First-principles data

Q: What does scalar-relativistic r2SCAN give for an isolated pair of neutral F and Cs atoms (lowest electronic state found)?
A: The energy of the next electron configuration found above the lowest at 0.4 Å separation is 0.02 eV, the energy of the next electron configuration found above the lowest at 0.45 Å separation is 0.02 eV, the energy of the next electron configuration found above the lowest at 0.5 Å separation is 0.46 eV, the energy of the next electron configuration found above the lowest at 0.6 Å separation is 0.27 eV and the energy of the next electron configuration found above the lowest at 0.7 Å separation is 0.69 eV.

Q: What does r2SCAN+rVV10 give for a 3-atom Cu nanocluster on the (0001) face of 4H-SiC, with one hydrogen atom bound to each outermost silicon atom (lowest heaped or upright form)?
A: The smallest Cu-Cu separation within the cluster is 2.27 Å, the shortest interatomic distance to H in the surface is 1.53 Å, the sum of the Bader charges of the cluster atoms is 0.01 e, the μ$_{spin}$(cluster), Hirshfeld is 0.5 Bohr magnetons and the E$_{adh}$ (vs. isolated cluster at its as-adsorbed geometry, positive if bound) is 1.73 eV.

Q: What does PBEsol on rescaled r2SCAN geometries give for tetragonal As1 Nb1 (I4$_1$md) (remark: not checked against measurements)?
A: The area-normalized bulk ballistic conductance G$_{bal}$/A along [100] at 300 K is 0.0543 ×10¹⁵ S/m².

Q: What does ωB97M-V//ωB97X-D3(BJ) give for the gas-phase dissociation Nb(OMe)3⁻ → Nb(OMe)2⁻ + OCH3 (remark: not checked against measurements)?
A: The dissociation energy at 0 K is 3.59 eV.

Q: What does r2SCAN+rVV10 give for Pca2₁ HfO$_2$ with La on 3.12% and Nb on 3.12% of the cation sites (stress-free, one quasi-random Hf30LaNbO64 cell, single domain, axis 1 the long one and 3 along the polarization as counted from fluorite) (remark: not checked against measurements)?
A: The piezoelectric coefficient d$_{33}$ is -2.3 pm/V, the piezoelectric coefficient d$_{31}$ is -3.4 pm/V, the piezoelectric coefficient d$_{32}$ is -1.7 pm/V, the piezoelectric coefficient d$_{15}$ is -2.7 pm/V, the piezoelectric coefficient d$_{24}$ is 7.2 pm/V and the d33,f piezo coefficient of a clamped thin film (c-axis direction) is -3.90 pm/V.

Q: What does r²SCAN give for interstitial H in amorphous Ga2O3 (180-atom sample no. 5) (remark: a learned potential made the glass; not checked against measurements)?
A: The mean energy over all O sites relative to the most stable form found, charge +1 is 0.94 eV and the standard deviation of the O-site energies, all sites, +1 charge state is 0.42 eV.

Q: What does HSE06 ΔSCF on r2SCAN+rVV10 geometries give for an O atom (in AlClHO; bonded to H and Al; accepting an H bond from O) of the adsorbed product of the step O-AlCl2* + H2O → O-AlCl(OH)* + HCl (earlier: AlCl3 monomer binds at O-H and loses Cl as HCl) on hydroxylated α-Al2O3(0001), with 15.3 bridging OH per nm² (coverage 0.73 per nm²) (remark: not checked against measurements; the product may have lower forms)?
A: The XPS chemical shift of O 1s vs. O bonded to 2 H in H$_2$O(g) is -4.73 eV.

Q: What does DD-r2SCAN give for a Ga-on-N antisite defect in wurtzite GaN (P6$_3$mc) (net spin 2 μB at charge 0 and 1 μB at charge -1) (remark: such values missed their lab check)?
A: The vertical transition energy for radiative electron capture, initial charge state 0 is 0.27 eV, the vertical defect-to-conduction-band transition energy, initial charge -1 is 1.36 eV, the vertical photoluminescence energy for hole capture at charge -1 is 2.33 eV and the optical ionization energy (vertical) for hole detrapping from charge 0 is 3.42 eV.

Q: What does LDA on r2SCAN+rVV10 geometries give for a ferroelectric o-phase (Pca21) Hf$_{0.5}$Zr$_{0.5}$O$_2$ (111) layer between two grounded Ru (0001) contacts (6 cation planes thick, ordered alloy, hcp Ru strained to fit the film, abrupt single-domain model, polarization counted from cubic fluorite, polarized from bottom to top, with one O vacancy just under cation plane 3 from the bottom (by its place in the cubic fluorite), on a site that is threefold in the bulk, one per 45 Å², neutral cell) (remark: not checked against measurements; includes a change in the film far from the defect)?
A: The vacancy creation energy referred to O$_2$ at 0 K, with no correction is 6.46 eV.

Q: What does HSE06-D3//r2SCAN+rVV10 give for GaEt3 adsorbed on Si(100)-(2×1), with one Cl on each dimer atom (coverage 0.85 per nm², intact) (remark: not checked against measurements; at best metastable, as a reacted form is lower in r2SCAN+rVV10)?
A: The ΔE$_{ads}$ (negative means binding) is -0.58 eV.

Q: What does rev-vdW-DF2 give for a single titanium solute atom on a substitutional site 1.4 Å below the (100) surface of molybdenum?
A: The height of the titanium atom over the uppermost atoms of the pristine surface is -1.48 Å, the Ti displacement from the ideal lattice site is 0.04 Å, the shortest d(Ti–Mo) is 2.49 Å, the partial charge on Ti from Bader analysis is 0.98 e and the maximum atomic displacement d$_{max}$ in the host is 0.05 Å.

Q: What does rev-vdW-DF2 give for the reaction cyclo[C(CH3)(O)CHCHCHCH]* → (MeCp)* + O* on Ir(111) (remark: this method missed its lab check)?
A: The activation energy from the adsorbed reactant is 0.90 eV.

Task: estimate the rev-vdW-DF2 result for an adlayer of tmeda on Al/Ni-terminated NiAl(110) (0.94 nm² cell, tmeda: tetramethylethylenediamine) (remark: not checked against measurements).
Answer: mean adsorption energy (per adsorbate, negative for favorable adsorption) at a surface density of 1.1 nm⁻² -1.45 eV and mean adsorption energy (per adsorbate, negative for favorable adsorption) at a surface density of 2.1 nm⁻² -1.12 eV

Q: What does HSE06-D3(BJ)//r2SCAN+rVV10 give for the reaction H* + H* → H2(g) (recombinative desorption) at two neighbouring atoms of a step's edge (Si-H and Ge-H) on H-covered Si(001)-2×1 with unrebonded SB steps (4.73 nm² cell) (remark: not checked against measurements; a state with two lone dangling bonds may have a lower, spin-polarized form; its electronic state is in doubt)?
A: The ΔE$_{rxn}$ (separated products) is 2.06 eV.

Task: estimate the r²SCAN result for the four-layer hexagonal inclusion on (111) in cubic Al1 As1 (F-43m) (both faces together, repeated every 53 Å) (remark: not checked against measurements; a shift away from the gap comes only from the repetition).
Answer: theoretical band-gap shrinkage 0.012 eV, VBM shift relative to the perfect crystal 0.050 eV and ΔE$_c$ relative to the perfect crystal (positive = higher in energy) 0.038 eV

Q: What does ωB97M-V/SMD//B3LYP-D4 give for the aqueous cleavage of the Si-H bond of SiH(SiH3)2-H (a cluster model of silicon) by water (helped by ethylenediamine) (3 further explicit waters, etchant at 1 mol/L, associative path) (remark: this method missed its lab check)?
A: The Gibbs energy of activation at 25 °C taken as the largest increase from the reactants or any preceding minimum is 85.2 kJ mol⁻¹, the base-10 logarithm of the per-bond Eyring rate in s⁻¹ at 25 °C and an etchant concentration of 1 mol L⁻¹ is -2.1 and the log k$_2$ (Eyring, per bond, k$_2$ in M⁻¹ s⁻¹, 25 °C, infinite dilution) is -2.1.

Task: estimate the rev-vdW-DF2 result for a 3-atom Pt cluster on bare β-Si$_3$N$_4$(0001) (lowest form found, unreacted with the surface) (remark: the same calculation in r2SCAN+rVV10 missed its lab check; a much lower form may have been missed; the surface is metastable, as it has a lower form).
Answer: E$_b$/n relative to isolated adatoms (positive = attractive) 0.20 eV, E$_{detach}$ (one atom to an isolated adatom) 0.23 eV and per-atom energy with the bulk metal as zero 0.17 eV

Q: What does r2SCAN molecular dynamics give for the recoil ejection of O from the surface of initially bare TiN(100), then modified (N replaced by O: 5.6 per nm²) (kick along the outward normal to the O atom, which has 5 O-Ti bonds to the surface and lies 0.16 Å below the highest atom, 0.71 nm² cell at 0 K, one trajectory after a recoil of 9.549 eV)?
A: The force pulling the O atom back toward the surface at 49.33 fs is 0.56 eV/Å and the force pulling the O atom back toward the surface at 59.49 fs is 0.28 eV/Å.

Q: What does RPBE//r2SCAN+rVV10 give for the reaction C6H15O3Si* + H2 → Si(nPr)(OMe)3 + H* at a full inhibitor layer of trimethoxy(propyl)silane (bound by Si(nPr)(OMe)3 → SiC6H15O3* + ½ H2; 1.9 per nm²) on Ru (0001), bare (1.57 nm² cell) (remark: r2SCAN+rVV10 missed its lab check on layers' densities and losses; a barrierless path may exist; a higher saddle may lie on the way; the reference surface relaxed to a lower form)?
A: The apparent activation energy relative to the separated reactants is 0.02 eV and the largest barrier from a minimum on the path itself is 0.53 eV.

Q: What does PBEsol give for polar Pca2₁ Hf$_{0.5}$Zr$_{0.5}$O$_2$ with cation-site Ga and anion-site F fractions of 6.25% and 3.12% respectively (stress-free, one quasi-random Hf15Zr15Ga2O62F2 cell, single domain, axis 1 the long one and 3 along the polarization as counted from fluorite) (remark: not checked against measurements)?
A: The C44 is 76 GPa, the C55 is 72 GPa and the C66 is 111 GPa.

Task: estimate the HSE06+rVV10 on r2SCAN+rVV10 geometries result for free-standing monolayer 1H-MoSe2 with two neighbouring empty Se columns (in a periodic sheet of 77 atoms).
Answer: highest occupied molecular orbital (HOMO) energy with respect to vacuum -5.70 eV and ε$_{LUMO}$ relative to E$_{vac}$ -4.52 eV

Task: estimate the r2SCAN+rVV10 result for SO2 adsorbed on α-quartz SiO2(0001) with 9.7 geminal silanols per nm² (coverage 0.70 per nm², intact).
Answer: sum of the net atomic Bader charges over the adsorbate -0.04 e and change in vacuum level on adsorption -0.19 eV

Task: estimate the PBEsol result for random vacancies on the Si sublattice of hexagonal Pd2 Si1 (P-62m) (3.2 per 100 lattice sites, or 10% of the Si sites) (remark: many defects may have changed form on relaxing).
Answer: typical nearest-neighbour Si–Si separation 3.48 Å, typical nearest-neighbor distance from Si to Pd 2.39 Å and typical nearest-neighbour Pd–Pd separation 2.77 Å

Task: estimate the LC-ωPBE-D3(BJ)/SMD//B3LYP-D4 with no outer waters result for the aqueous conversion of [RuF5(OH)]³⁻ (octahedral, doublet) to [RuF5(OH)]³⁻ (octahedral, quartet) (remark: not checked against measurements).
Answer: ΔG⦵ at 25 °C 64.1 kJ mol⁻¹